Simulation summary

Sc2Zn16Si (space group R3m)
functional: DFT-r2SCAN
states at the Fermi level per eV per atom of its element (Sc 3d): 0.76
states at the Fermi level per eV per atom of its element (Zn 3d): 0.006
states at the Fermi level per eV per atom of its element (Si 3p): 0.16

CdZnO2 (space group Cmc21)
functional: DFT-r2SCAN
elastic constant (C11): 222 GPa
elastic constant (C12): 81.9 GPa
elastic constant (C13): 105 GPa
elastic constant (C22): 165 GPa
elastic constant (C23): 127 GPa
elastic constant (C33): 224 GPa

Mg2Ga4Ge (space group I4/mmm)
functional: DFT-r2SCAN
reflectance (450 nm): 70 %
reflectance (550 nm): 68 %
reflectance (633 nm): 68 %
reflectance (650 nm): 68 %

TaS2 (space group Fmm2)
functional: r²SCAN+rVV10
states at Fermi level with spin-orbit coupling: 0.57 per eV per atom
cohesive energy with spin-orbit coupling: 5.87 eV/atom
observed: TaS2 (phase not stated): cohesive energy = 5.87 eV per atom

Zr4InC2Sb (space group P-6m2)
functional: DFT-r2SCAN
remark: metallic, and in good metals electrons carry most of the heat
bulk over shear modulus: 1.79
longitudinal sound speed: 5.69 km/s
transverse sound speed: 3.22 km/s
mean sound speed: 3.58 km/s
Debye temperature: 405 K
minimum lattice thermal conductivity: 0.98 W/(m K)

Sr3CuMnO6 (space group C2/c)
functional: r²SCAN+U
field gradient Vzz (Cu): -9.64 ×10²¹ V/m²
field gradient's asymmetry (Cu): 0.36
quadrupole coupling size (Cu): 51.3 MHz
highest NQR line (Cu): 26.2 MHz
field gradient Vzz (Mn): -3.38 ×10²¹ V/m²
field gradient's asymmetry (Mn): 0.49

BaMg2NiGa (space group P4/mmm)
functional: DFT-r2SCAN
absorption of a small sphere in water (400 to 700 nm): 13 μm²/μm³
absorption of a small sphere in water (700 to 1350 nm): 5.5 μm²/μm³

Y3HfCo8 (space group R3m)
functional: DFT-r2SCAN
calculated band gap with spin-orbit coupling: 0.00 eV

PrRuGe (space group P4/nmm)
functional: DFT-r2SCAN
field gradient Vzz (Ru): 3.07 ×10²¹ V/m²
field gradient's asymmetry (Ru): 0.00
quadrupole coupling size (Ru): 34.2 MHz
highest NQR line (Ru): 10.3 MHz
field gradient Vzz (Ge): -0.67 ×10²¹ V/m²
field gradient's asymmetry (Ge): 0.00

HfTa2AlC2 (space group P63/mmc)
functional: DFT-r2SCAN
interband ε2 (0.5 eV): 18
interband ε2 (0.75 eV): 20
interband ε2 (1 eV): 21
interband ε2 (1.25 eV): 21
interband ε2 (1.5 eV): 19
interband ε2 (2 eV): 21

Hf8C2N3 (space group C2/m)
functional: DFT-r2SCAN
unscreened plasma energy of free electrons: 3.03 eV
least unscreened plasma energy over polarisations: 2.67 eV
lowest plasmon: 17.98 eV
sunlight absorbed by an opaque piece: 50 %
daylight through a 10 nm film: 33 %
width of hyperbolic range: 0.00 eV

Cs2HfBrCl5 (space group I4mm)
functional: DFT-HSE06
calculated band gap: 4.98 eV

C12H12N4O7 (space group P21)
functional: r²SCAN+rVV10
electron effective mass: 22.00 m_e

RbKSiS3 (space group C2/m)
functional: r²SCAN+rVV10
hole mass (at 17° from [101]): 3.8 m_e
hole mass (along b): 3.9 m_e
hole mass (at 5° from [10−1]): 6.2 m_e

YZrAs (space group I4/mmm)
functional: DFT-r2SCAN
electrons per atom (filled shells, As 4p): 3.8
band centre from the Fermi level (filled shells, As 4p): -3.62 eV

ZrRuC (space group P-62m)
functional: DFT-r2SCAN
nearest neighbours (Ru–C): 2.24 Å
nearest neighbours (Zr–C): 2.52 Å

TlPbIn2Br6 (space group R3)
functional: r²SCAN+rVV10
magnetic moment: 0.00 μB/atom

LiCd2MoF8 (space group Cmmm)
functional: DFT-HSE06
sizes of the largest moments within atomic spheres (Mo): 1.76 μB

Pt2ZnIn (space group P4/mmm)
functional: DFT-r2SCAN
resistivity times mean free path along worst axis: 13.7 ×10⁻¹⁶ Ω m²

Na2PrSmSe4 (space group P2/m)
functional: DFT-HSE06
remark: 4f levels left out
calculated least direct gap: 2.52 eV

YCu4As2 (space group P42/mnm)
functional: DFT-r2SCAN
mean Bader basin volume (Y): 15.0 Å³
mean Bader basin volume (Cu): 12.8 Å³
mean Bader basin volume (As): 20.4 Å³

Ta2Al5Ge5 (space group Cmcm)
functional: DFT-r2SCAN
wavelength (dip in reflectance): 660 nm
reflectance (dip in reflectance): 53 %

LuP5O14 (space group C2/c)
functional: DFT-r2SCAN
distance to the next valence band: 0.00 eV

cotunnite-type BaBrCl
functional: r²SCAN+rVV10
electron mass (along c): 0.61 m_e
electron mass (along a): 0.75 m_e
electron mass (along b): 1.5 m_e